Computed values

AlNSCl3 (space group P21/c, No. 14); r2SCAN+rVV10; E_f: -1.1 eV per atom